Simulation summary

Rb₂NaZn₂H₅C₄O₁₄ (P2₁/c) was studied in r2SCAN with spin–orbit coupling, where its valence-band spin splitting equals 0.00 meV, its coefficient α of the SOC-induced valence-band spin splitting equals 0.00 eV Å, its spin-splitting energy ΔE (CB) equals 0.00 meV and its CB spin-splitting coefficient α equals 0.00 eV Å.
Within r2SCAN+rVV10 shifted to the HSE06 gap, ordered WTe₁.₅Se₀.₅ (P6̄m2) is found to have a calculated onset energy in excess of the band gap Eg of 0.82 eV, an E_onset (direct absorption, α = 10/μm) of 1.75 eV, an α_direct at λ = 589 nm of 23 per μm and an ideal solar cell efficiency for a 0.5 μm thick absorber with direct absorption only of 9.1 %.
the barium manganese vanadium oxide BaMn₂V₂O₈ (I4₁/acd) was studied in HSE06, where its calculated min. direct gap equals 3.54 eV.
K₃Gd(C₂O₄)₃·3H₂O (P1̄) was studied in r2SCAN+rVV10, where its electron DOS effective mass equals 11 m0, its 300 K effective density of conduction-band states NC equals 9e+20 per cm³, its energy separation to the next conduction band of the same spin equals 0.32 eV, its absolute energy difference between the majority- and minority-spin conduction band edges equals 0.01 eV, its mh equals 24 m0 and its m*_DOS,h equals 10 m0.
Within r2SCAN with spin–orbit coupling, CsLi₂I₂Cl (Cmcm) is found to have a r²SCAN bandgap including SOC of 4.61 eV.
Within r2SCAN, Sc₃Fe₇Al₂ intermetallic (R3̄m) is found to have a shear elastic modulus of 72.7 GPa, a Young's modulus of 179 GPa, a ν of 0.23, a density ρ of 5.48 g/cm³, a bulk modulus under hydrostatic loading of 112 GPa and a universal anisotropy index A^U of 0.12.
YAsTe (Pnma) was studied in r2SCAN with spin–orbit coupling, where its r²SCAN bandgap including SOC equals 0.33 eV.
Mg₈Ga₂Al intermetallic (Immm) was studied in r2SCAN, where its hyperbolic bandwidth equals 0.00 eV and its mean interband ε″ (800–2500 nm) equals 44.